DFT results

With PBEsol + Boltzmann transport, we obtain for bcc Mo(100) slab with one F adsorbate atom per surface supercell (surface cell area 159 Å²) (remark: the same calculation in r2SCAN missed its lab check; the bare face reconstructs in this cell) a 1 − p, with p the Fuchs specularity parameter (0 for specular reflection) of 0.661, an excess resistivity × film thickness per surface, thick-film limit of 8.10 μΩ cm nm, a per-defect diffuse scattering cross section of 6.2 Å² and an increase in ρt over the clean surface, normalized to 1 defect per nm² of 0.76 μΩ cm nm.
With PBEsol + Boltzmann transport, we obtain for fcc Ir(111) with one adsorbed S atom per cell (102 Å² surface cell) (remark: the same calculation in r2SCAN missed its lab check) a 1 − p, with p the Fuchs specularity parameter (0 for specular reflection) of 0.728, an excess resistivity × film thickness per surface, thick-film limit of 4.28 μΩ cm nm, a per-defect diffuse scattering cross section of 19.7 Å² and an increase in ρt over the clean surface, normalized to 1 defect per nm² of 1.16 μΩ cm nm.